When the Pd_5 cluster on a 1T-HfS2 monolayer (lowest form found, unreacted with the surface) is calculated with PBEsol (remark: the same calculation in r2SCAN+rVV10 missed its lab check), the energy released per atom when isolated adatoms aggregate into the cluster (positive if exothermic) is -0.32 eV, the reaction energy for cluster(N) → cluster(N−1) + isolated adatom, all adsorbed is -0.18 eV, the E/atom above the bulk metal is 0.72 eV and the mean adsorption energy per atom relative to free atoms (positive = exothermic) is 3.72 eV.
We ran optB88-vdW on rev-vdW-DF2 geometries on an ordered monolayer of the thiol C10H5F17S (R-SH → RS* + ½ H2, R = 1H,1H,2H,2H-perfluorodecyl) on clean iridium (111) surface (3.14 molecules per nm², 2 per cell) (remark: not checked against measurements; a thicker slab probably binds a little more strongly) and found that its ΔE_rxn per molecule (vs uncoated surface + gas, negative if favourable) is -2.77 eV.
When the third transition state in the aqueous cleavage of the Si-Si bond of Si(OH)3-Si(OH)3 (a cluster model of silicon) by HF (3 further explicit waters, etchant at 1 mol/L, associative path; at this point: 2 H transfers) is calculated with ωB97M-V/SMD//B3LYP-D4, the IAO net charge q(Si) of the central atom is 2.00 e and the IAO charge on the leaving Si is 1.13 e.
When the reaction H2O2* → 2 OH* on Mo(110) precovered with 12.5 CO per nm² (1.12 nm² cell) is calculated with harmonic transition-state theory on optB88-vdW//rev-vdW-DF2 (remark: the same calculation in rev-vdW-DF2 missed its lab check on clean surfaces' barriers; any barrier to entering the layer is left out; no saddle was found on the path), the log10 of the reactive sticking coefficient at 300 °C, neglecting site blocking by the layer is -0.9.
We ran RPBE on r2SCAN geometries on Os on B's site in NbB2 (P6/mmm) (remark: not checked against measurements) and found that its solution energy of Os relative to bulk Os and bulk B is 3.51 eV.
When the gas-phase protolysis GeCl3F + HF → GeCl2F2 + HCl is calculated with transition-state theory with Eckart tunneling on CCSD(T)//ωB97X-D3(BJ) (remark: the same calculation in ωB97M-V missed its lab check on rates; its basis overbinds saddles with such heavy atoms, so the barrier is probably too low), the log10 of the bimolecular rate constant in cm³/(molecule·s) at 100 °C (high-pressure limit) is -29.2, the log10 of the bimolecular rate constant in cm³/(molecule·s) at 200 °C (high-pressure limit) is -25.8, the log10 of the bimolecular rate constant in cm³/(molecule·s) at 300 °C (high-pressure limit) is -23.6 and the log10 of the bimolecular rate constant in cm³/(molecule·s) at 400 °C (high-pressure limit) is -22.0.
When the cleavage of CHCNH2* into CHCNH* and H* on the Al/Cu-terminated (101) surface of θ-phase CuAl2 is calculated with optB88-vdW//rev-vdW-DF2 (remark: not checked against measurements), the reaction energy at infinite separation of the adsorbed species is 0.21 eV.
We ran HSE06 on interstitial O near the interface of amorphous HfO2 on amorphous Al2O3 (1.7 Å into the amorphous Al2O3 from interface 1, bonded to 2 Al + 1 Hf at charge +2, bonded to 3 Al at charge -2) (remark: one site in one model; shallow levels aren't counted; includes a wider rearrangement of the stack; the defect moves or rebonds away from this site; its depth differs with its charge) and found that its q(E_F = E_VBM), a-HfO2 is 2 e and its thermodynamically stable charge state for E_F at the a-HfO2 CBM is -2 e.
We ran r²SCAN on crystalline InGaZnO4 (R3m) containing 7.7×10²⁰ cm⁻³ of substitutional Sc on 6.25% of the Ga positions (crystal with Ga and Zn in separate layers, periodic array of neutral dopants, at the undoped r2SCAN lattice, no spin-orbit coupling) (remark: not checked against measurements) and found that its free-carrier-to-dopant ratio n_free/N_dop (carriers in host bands) is 0.00.
We ran r2SCAN+rVV10 on a surface Hf atom (bonded to 5 F and O, and to O of the adsorbate; 1.8 Å below the adsorbate-free surface's top heavy atom) beside intact adsorbed H2O2 on non-crystalline HfO2 carrying 6.7 fluorine atoms per nm² of surface (coverage 0.84 per nm²) (remark: one small patch, and a learned potential made the glass; the surface is metastable, as it has a lower form; a bond of the surface opens) and found that its minimum Hf–F bond length is 1.92 Å, its Hf-F bond length (max) is 2.15 Å, its bond distance R(Hf–O) is 1.98 Å and its d(Hf–O_ads) is 2.51 Å.
We ran r2SCAN+rVV10 on the dangling orbital on indium coordinated by two As and one O in the vicinity of the interface that Al2O3 forms with the In-terminated (001) surface of InAs (0.7 Å into the InAs from interface 2, the lower cation-terminated (001) face of InAs against Al2O3, total charge 0, reaction: In• + NH3 → In-NH2 + H) (remark: one path at one site in one model; the released atom ends up bonded, not free; a carrier stays in the bands, so the reacting atoms have another charge; not checked against measurements) and found that its reaction energy, ΔE is 1.16 eV.
When the first transition state in the aqueous cleavage of the Nb-N bond of NbO(OH)2-NHNbO(OH)2 (a cluster model of the oxidised surface of a nitride of Nb) by HF with H3O⁺ (3 further explicit waters, etchant at 1 mol/L, its parts already together, a path on which the metal first binds the new group; at this point: Nb-F forms and H transfer) is calculated with B3LYP-D4/C-PCM, the imag. freq. (abs. value) is 102 cm⁻¹.
When gaseous Ti(C11H19N2)3(C2H2N3) (C11H19N2 has SMILES CC(C)(C)c1cc(C(C)(C)C)[n-]n1, C2H2N3 has SMILES c1nc[n-]n1) (from the crystal with space group P21/c, 4 formula units per primitive cell) is calculated with rev-vdW-DF2, the net dipole moment is 6.06 D and the average Ti–N bond length is 2.035 Å.
When perovskite-type SrTiO3 in which barium replaces 4 of the strontium atoms in 8 formula units (one quasi-random cell, (110) film clamped to the lattice of SrRuO3, space group Cc) is calculated with PBEsol (remark: not checked against measurements; functionals give different space groups; for one orientation of the dopants), the total-energy difference (strained minus stress-free cell) is 11.3 meV per formula unit, the ⟨σ_∥⟩ (tension positive) is -3.2 GPa and the misfit strain u_m (biaxial, u_m > 0 for tension) is -1.04 %.
When the gas-phase dissociative electron attachment e⁻ + IrCp(CO)(NCMe) → IrCp(CO)⁻ + MeCN (NCMe: acetonitrile) is calculated with r2SCAN-D4//ωB97X-D3(BJ) (remark: not checked against measurements), the thermodynamic threshold (T = 0 K) is 0.26 eV.
When the aqueous cleavage of the Si-H bond of SiF3-H by HF with H3O⁺ (3 further explicit waters, etchant at 1 mol/L, its parts already together, an alternative to the lowest path found, associative path) is calculated with r2SCAN-D4/SMD//B3LYP-D4 (remark: this method missed its lab check), the free energy of activation ΔG_act (25 °C, max. rise from reactants or any prior minimum) is 60.1 kJ mol⁻¹.
When Hf on Al's site in wurtzite AlN (P63mc) (charge 0, spin 1/2, about Cs symmetry, nucleus: N with 3 Al at 1.87 to 1.90 Å and 1 Hf at 2.10 Å, 2.1 Å from the atom with the most spin) is calculated with DD-PBE0 on HSE06 geometries, the ¹⁴N NQCC is -0.62 MHz and the Voronoi spin population of the atom is 0.049 electrons.
We ran B3LYP-D4/C-PCM on the intermediate in the aqueous cleavage of the Si-O bond of Si(CH3)(OH)2-OSi(OH)3 (a cluster model of a low-k organosilicate) by F⁻ with NH4⁺ (3 further explicit waters, etchant at 1 mol/L, its parts already together, associative path; at this point: adduct) and found that its r(Si–O_leaving) is 1.733 Å, its new-bond length d(Si–F) is 1.792 Å and its angle of the new bond relative to the bond to the leaving group is 174 °.
When gaseous FeBr2(CO)2 (name: dibromodicarbonyliron) is calculated with G0W0@ωB97X-D3(BJ)//ωB97X-D3(BJ) (remark: not checked against measurements), the ionization energy of occupied level 1, counted from the highest, degenerate levels grouped is 9.6 eV, the ionization energy of occupied level 2, counted from the highest, degenerate levels grouped is 9.8 eV, the ionization energy of occupied level 3, counted from the highest, degenerate levels grouped is 9.9 eV, the ionization energy of occupied level 4, counted from the highest, degenerate levels grouped is 10.0 eV, the ionization energy of occupied level 5, counted from the highest, degenerate levels grouped is 10.2 eV and the ionization energy of occupied level 6, counted from the highest, degenerate levels grouped is 10.2 eV.
When Mg on the Hf site next to Sr on the Hf site (MgHf–SrHf) in ordered Hf0.5Zr0.5O2 (Pc) (polar orthorhombic phase, Hf and Zr in alternate (001) planes, charge -1, spin 1/2, about C1 symmetry, nucleus: Sr with 7 O at 2.32 to 2.49 Å, part of the defect, 3.2 Å from the atom with the most spin) is calculated with HSE06 (remark: this charge is never the stable one; the isotropic part lacks core polarization), the smallest-magnitude principal value of the ⁸⁷Sr hyperfine tensor is -5.80 MHz, the ⁸⁷Sr hyperfine principal value A_2 (ordered by magnitude) is -5.84 MHz and the largest-magnitude principal value of the ⁸⁷Sr hyperfine tensor is -16.1 MHz.
When the reaction SiHBr3* → SiHBr2* + Br* on Si-terminated hexagonal MoSi2(10-11) is calculated with harmonic transition-state theory on RPBE//rev-vdW-DF2 (remark: the surface itself rearranges; a bond is so stretched that an adsorbate may be little more than its pieces; the saddle is mainly another motion than the bond's breaking; further bonds break past the saddle), the log10 of the backward rate constant in site⁻¹ s⁻¹ at 300 °C and unit coverages is 3.1.
We ran PBEsol on r2SCAN geometries on interstitial Sn in amorphous Ni60Nb40 (relaxed from the largest voids, mean over sites) (remark: not checked against measurements; a learned potential made the glass; other atoms move most in some hops) and found that its solution energy at the transition state of the lowest-barrier hop (bulk Sn reference) is 1.95 eV.
When the tetragonal polymorph of HfO2 (P42/nmc) with 12.5% of its cation sites taken by Al and 6.25% by Mo (stress-free, one quasi-random Hf26Al4Mo2O64 cell) is calculated with r2SCAN+rVV10 (remark: not checked against measurements; the tetragonal cell is distorted, and is tetragonal only on average), the Hill bulk modulus, B_H is 188 GPa and the isotropic aggregate shear modulus, (G_V + G_R)/2 is 69 GPa.
We ran LAK on r2SCAN geometries on an In atom (bonded to 5 O; to 6 O without the defect; 2.79 Å from the defect) at an O vacancy with one H 2.1 Å away (charge -1; as H on metal; the missing O was bonded to 3 In and 1 Zn; the metals nearest to the vacant site are In at 1.6 Å, In at 1.8 Å, Zn at 2.4 Å, In at 2.8 Å and In at 3.5 Å) in amorphous InGaZnO_x (In/Ga/Zn molar ratio 10/1/1) (remark: such values missed their lab check, which had only other elements; a learned potential made the glass; it may ionize in a larger cell; metals trap two of the electrons, and in HSE06 such forms are almost never as stable as charge +1) and found that its ¹¹⁵In nuclear quadrupole coupling constant (C_Q) is -305 MHz.
We ran HSE06 on Si on the Al site next to Si on the Al site (SiAl–SiAl) in θ-aluminium oxide (C2/m) (charge -1, spin 1/2, on the Al site with 4 O at a mean 1.77 Å and the Al site with 6 O at a mean 1.93 Å, about Cs symmetry, nucleus: O with 1 Si at 1.70 Å and 2 Al at 1.82 to 1.88 Å, 1.7 Å from the atom with the most spin, mean of 2 alike) (remark: this charge is never the stable one) and found that its a_iso(¹⁷O) is -96.8 MHz, its anisotropic ¹⁷O hyperfine coupling constant b (A∥ = a + 2b) is -11.8 MHz, its C_Q(¹⁷O) is 3.51 MHz, its asymmetry parameter of the electric-field-gradient (EFG) tensor is 0.78, its Voronoi spin population of the atom is 0.082 electrons and its net s-electron spin within the atom's projector augmented-wave sphere is 0.010 electrons.
When bulk ZnSe (F-43m) in which 1.56% of the zinc sites are occupied by indium (impurity density 3.4×10²⁰ cm⁻³) (periodic array of neutral dopants, at the undoped r2SCAN lattice, no spin-orbit coupling) is calculated with LAK on r2SCAN geometries (remark: not checked against measurements; its carriers are neither clearly free nor bound), the net magnetic moment per dopant is 0.51 μB, the spin magnetic moment at the In site is 0.14 μB and the magnetic moment on the atoms neighboring In is 0.18 μB.
We ran PBE0-D3(BJ)//ωB97X-D3(BJ) on the gas-phase protolysis BBr3 + CH3CH(CH3)OH → BBr2OCH(CH3)2 + HBr (remark: the same calculation in ωB97M-V missed its lab check on activation energies) and found that its enthalpy of the singlet transition state relative to the separated reactants at 298 K is -6.5 kJ mol⁻¹.
We ran r²SCAN on P on the Si site next to a Si-site vacancy (PSi–VSi) in zinc-blende carborundum (3C polytype, charge -1, Cs symmetry, local vibrational mode: the 2nd highest of 3, mostly of atoms other than the defect's P, in a phonon gap) and found that its fraction of the mode's kinetic energy on a C atom 1.85 Å from the defect's P atom (largest fraction among 3 such atoms) is 0.32, its 2nd highest kinetic energy distribution (KED) fraction among the 3 carbon atoms 1.85 Å from the defect's phosphorus is 0.23 and its squared amplitude of the normalised mass-weighted eigenvector on a C atom 1.85 Å from the defect P, 3rd largest of 3 such values is 0.18.
We ran r²SCAN on interstitial Co in amorphous HfAl2O5 (charge -1, mean over cells' lowest sites) (remark: a learned potential made the glass) and found that its net Bader charge of Co is -0.07 e and its N↑ − N↓ is 2 μB.
When hydrogen interstitial defect in amorphous In-Ga-Zn oxide of metal composition In:Ga:Zn = 5:1:6 (mean over sites) is calculated with HSE06 (relaxed in HSE06) + transition-state theory with r2SCAN prefactors (remark: a learned potential made the glass; not checked against measurements; leaves out hops that are too fast for the theory, which lowers the mean), the base-10 logarithm of the transition-state-theory rate (per second) of the lowest-barrier proton migration step to another O, q = +1, 400 °C is 8.9.
We ran r²SCAN on a Zn atom (bonded to 4 O; 3.68 Å from the defect) at an O vacancy (charge +2; the missing O was bonded to 1 In and 2 Zn; nearest metals Zn at 2.2 Å, In at 2.2 Å, Zn at 2.2 Å, Zn at 2.5 Å and Zn at 2.8 Å) in amorphous In-Zn oxide (In:Zn = 1:3) (remark: not checked against measurements; a learned potential made the glass; without the cell's charged background, about 0.2 eV higher per unit of positive charge; with the core hole its sign may differ) and found that its initial-state ΔBE(Zn 1s) vs. the Zn mean in the defect-free film is 0.10 eV and its initial-state Zn 1s core-level binding energy shift relative to the same atom in the defect-free structure is -0.13 eV.
When the reaction O-H* + Ta(NMe2)5 → O-Ta(NMe2)4* + HNMe2 (first ligand exchange) on hydroxylated hexagonal La2O3(0001) surface with 10.0 OH/nm² (1.20 nm² cell) is calculated with r2SCAN+rVV10, the Bader charge on the reacting O atom in the transition state is -1.33 e, the Bader charge on the reacting H atom in the transition state is 0.55 e, the Bader charge on the reacting Ta atom in the transition state is 2.74 e and the Bader charge on the reacting N atom in the transition state is -1.22 e.